Q: What does rev-vdW-DF2 give for the Al3Sc(111) slab with one B atom substituted at the Al site 2.5 Å below its Al/Sc-terminated surface (remark: this method missed its lab check on pure metals)?
A: The substitutional incorporation energy (B source: gaseous BH3 minus 3/2 H2, Al sink: crystalline Al) is 0.85 eV and the segregation energy ΔE_seg referenced to a like site 4.9 Å beneath the surface (negative values favour this site) is -0.12 eV.

Task: estimate the HSE06-D3//r2SCAN+rVV10 result for BuNH2 adsorbed on amorphous Si3N4 with 4.3 NH2 and 4.3 NH per nm² (coverage 0.86 per nm², intact) (remark: not checked against measurements; one small patch, and a learned potential made the glass; the surface is metastable, as it has a lower form; a bond of the surface opens).
Answer: binding energy to the surface (negative if bound) -0.92 eV

Task: estimate the r2SCAN ΔSCF on r2SCAN+rVV10 geometries result for a C atom (in C9H23HfN2O; bonded to 3 H and C; one of 4 alike) of the adsorbed product of the step O-Hf(NEtMe)3* + iPrOH → O-Hf(NEtMe)2(OiPr)* + HNEtMe (earlier: Hf(NEtMe)4 binds at O-H and loses NEtMe as HNEtMe) on silanol-terminated SiO2 (α-cristobalite, (101) face) with 4.9 single ≡Si–OH sites per nm² (areal coverage of 0.61 per square nanometer) (remark: its lab check passed, but had no case like this; the product may have lower forms).
Answer: C 1s binding energy (referenced to the vacuum level of the adsorbate-free surface, calibrated to one measured line) 289.90 eV

Task: estimate the DFT (PBEsol) result for AlN (wurtzite), La content 16.7% of cation sites ((0001) film biaxially strained by -2%, one Al40La8N48 SQS, P reversal in 48 f.u., lowest path found, path unconstrained) (remark: not checked against measurements).
Answer: ΔE_sw (switching barrier) 44.7 meV per formula unit